DFT results

Compound	Space group	Case	Method	Remark	Result
Zn3STe2	P63mc	-	LDA	-	mean atomic volume 24 A^3/atom
Mo2W2Se7S	Cm	-0.5% uniaxial strain along [001]	r²SCAN+rVV10+SOC	-	theoretical smallest valence-to-conduction band gap at the same k-point 0.975 eV
Ga2Zn2Mg2Sr	R-3m	-	PET-OMat-S (machine-learned potential)	-	formation energy from the elements -0.3 eV per atom
ZnCeLaCa	I4/mmm	-	r2SCAN	-	magnetization M 0.5 μ_B/atom
CuPtBa2Sb2	P-6m2	-	PBEsol	-	resistivity–mean free path product in the basal plane 21.76 10⁻¹⁶ Ω m²; ρλ along the c-axis 351.6 10⁻¹⁶ Ω m²; ν_VRH 0.293; polycrystalline longitudinal sound velocity 3.547 km/s; polycrystalline shear wave velocity 1.918 km/s; Debye temperature from elastic wave velocities 208.6 K
Mo2P3	P-6m2	-	r2SCAN	doubtful	intraband plasma frequency ωp (E ∥ c) 0.591 eV; ρλ along the c-axis 314.4 10⁻¹⁶ Ω m²
InS (indium(II) sulfide)	R-3m	(0001) biaxial strain, ε = -2%	r²SCAN+D3(BJ)	-	(0001) out-of-plane strain 1.401 %
Y3AsTe2	P-3m1	(0001) biaxial strain, ε = +1.5%	LDA	-	density of states within about 0.2 eV of the Fermi energy 0.445 states/eV per atom; strain energy per atom 3.538 meV/atom; mean in-plane stress (negative in compression) 1.413 GPa
NiPdZrSi2	I-4m2	-	HSE06	-	mean atomic volume 15 A^3/atom
LuCdAsS	R3m	-	PET-MAD-S 1.6 (machine-learned potential)	without LO-TO splitting	maximum zone-center phonon frequency (no LO-TO splitting) 290 cm^-1
Ni2RhY	C2/m	-	r²SCAN+rVV10	-	mean atomic volume 15 A^3/atom
ordered Na0.5Li0.5AuPbTe2	P2	-	PBEsol	-	mean atomic volume 29 A^3/atom
Na2GeCl4	Cmmm	-	LDA	-	mean atomic volume 23 A^3/atom
Ba4AsCl5	Immm	-	PBEsol	-	mean atomic volume 35 A^3/atom
PtTaSr	P4/nmm	-	LDA	-	density of states within about 0.2 eV of the Fermi energy 0.740 states/eV per atom
Ir6WZr	P-6m2	-	r2SCAN	-	density of states within about 0.2 eV of the Fermi energy 0.397 states/eV per atom